orthorhombic Cd3MgO8Sn2 in Imm2, point defect In_Sn, 1/4 substitution by OFR2 (remark: doubtful) → total spin magnetic moment of the cell 0.497 μB, max. atomic spin moment m_s 0.105 μB
orthorhombic BeS2Se2Zn3 in Cmm2, point defect V_Be^×, 32-atom host supercell by r2SCAN (remark: doubtful: the moment doesn't fit the electron count, so bands are partly filled on this k-mesh) → total spin magnetic moment of the cell 0.889 μB, max. atomic spin moment m_s 0.158 μB
tetragonal AgPt9V2 in P4/mmm, point defect Au_Pt (site 1 of 4), 1/18 substitution by r2SCAN+rVV10 (remark: doubtful) → total spin magnetic moment of the cell 3.981 μB
Hf3TiO8 in P-43m, P substituting for O (3-fold site), 1 in 16 by LAK → total spin magnetic moment of the cell 1 μB, max. atomic spin moment m_s 0.306 μB
rock salt barium monoxide in Fm-3m, point defect Ce_Ba, 12.5% Ce doping by PBEsol (remark: doubtful: the moment doesn't fit the electron count, so bands are partly filled on this k-mesh) → total spin magnetic moment of the cell 0.956 μB, max. atomic spin moment m_s 0.659 μB
monoclinic ordered Cd0.75Zn0.25Te in Pm, point defect In_Cd (site 1 of 3), 1/12 substitution by r2SCAN (remark: doubtful: the moment doesn't fit the electron count, so bands are partly filled on this k-mesh) → total spin magnetic moment of the cell 0.750 μB, max. atomic spin moment m_s 0.162 μB
rhombohedral Cl6Cs2TiTl in R-3, point defect Te_Cl, 1/18 substitution by LDA → total spin magnetic moment of the cell 2 μB, max. atomic spin moment m_s 0.722 μB
wolframite-type magnesium tungsten oxide, point defect In_W, 1/4 substitution by r2SCAN+rVV10 → total spin magnetic moment of the cell 3 μB, max. atomic spin moment m_s 0.793 μB
monoclinic Ag2AuF6Ga in C2/m, point defect Cu_i^×, 30-atom host supercell by r2SCAN → total spin magnetic moment of the cell 1 μB, max. atomic spin moment m_s 0.444 μB
rhombohedral Al6InSb7 in R3m, point defect V_Al^× (site 6 of 6), 42-atom host supercell by r2SCAN+D3(BJ)-ATM (remark: doubtful: the moment doesn't fit the electron count, so bands are partly filled on this k-mesh) → total spin magnetic moment of the cell 1.608 μB, max. atomic spin moment m_s 0.189 μB
trigonal Ag2SeSrTe in P3m1, point defect Se_Ag^× (next to 3 Ag, 3 Se and 1 Te), 30-atom host supercell by PBEsol (remark: doubtful) → total spin magnetic moment of the cell 0.003 μB, max. atomic spin moment m_s 0.000 μB
tetragonal MnTe4Zn3 in P-42m, point defect Cu_Zn (site 2 of 2), 1/12 substitution by PBEsol (remark: doubtful) → total spin magnetic moment of the cell 0.408 μB, max. atomic spin moment m_s 4.151 μB